Simulation summary

| crystal | symmetry | case | method | result |
|---|---|---|---|---|
| tetragonal SnSi2As4 | P-42m | Al_Sn, 1 in 4 | r2SCAN | substitution energy -0.42 eV |
| cubic NbTa3Ag4O12 | Im-3m | - | r2SCAN | mean electron effective mass 0.44 m_e |